Calculated properties

1. orthorhombic Pb₂CdSnTe₄ in Imm2: DFT-PBEsol energy difference ΔE with respect to the P4mm arrangement having 29% dissimilar-atom pairs -2.240 meV atom⁻¹